Calculated properties

| Formula | Space group | Case | Method | Remark | Result |
|---|---|---|---|---|---|
| thallium zirconium selenide (Tl₂ZrSe₃) | P2₁/m | neutral V_Se (3-fold site), supercell size: 24 atoms | HSE03 | - | calculated widest band gap in the vicinity of the Fermi level 1.145 eV; calculated electronic gap between occupied and empty levels 0.290 eV |
| Y2Sc4InN7 | Imm2 | neutral Sc vacancy (site 2 of 4), 28-atom cell | DD-r2SCANH | doubtful: the moment doesn't fit the electron count, so bands are partly filled on this k-mesh | calculated widest band gap in the vicinity of the Fermi level 0.827 eV; calculated electronic gap between occupied and empty levels 0.000 eV; net μ_spin per cell 1.75 Bohr magnetons; largest local magnetic moment (spin contribution) 0.512 Bohr magnetons |
| In₄Al₃As₄Sb₃ | R3m | - | HISS | - | calculated widest band gap in the vicinity of the Fermi level 0.292 eV; calculated electronic gap between occupied and empty levels 0.292 eV |
| Au₂ZnAt₄ | P4̄2m | Mg_Au, 1 of 8 replaced | DFT (r2SCAN) | - | calculated widest band gap in the vicinity of the Fermi level 0.671 eV; calculated electronic gap between occupied and empty levels 0.000 eV |
| PbCdSe2 | R3m | neutral Cd vacancy, 28-atom cell | hybrid DFT (HSE06) | - | calculated widest band gap in the vicinity of the Fermi level 1.802 eV; calculated electronic gap between occupied and empty levels 0.000 eV |
| In₄Al₃P₂As₅ | Cm | Si_As (site 1 of 5), 1 of 15 replaced | DFT (PBEsol) | - | calculated widest band gap in the vicinity of the Fermi level 0.425 eV; calculated electronic gap between occupied and empty levels 0.000 eV |
| NbVO5 | Pnma | S substituting for O (site 4 of 4), 1 in 20 | hybrid DFT (HSE06) | - | calculated widest band gap in the vicinity of the Fermi level 2.277 eV; calculated electronic gap between occupied and empty levels 2.277 eV |
| Al₃PSb₂ | Pm | neutral V_Sb (site 2 of 4), supercell size: 48 atoms | hybrid DFT (HSE06) | - | calculated widest band gap in the vicinity of the Fermi level 0.719 eV; calculated electronic gap between occupied and empty levels 0.000 eV |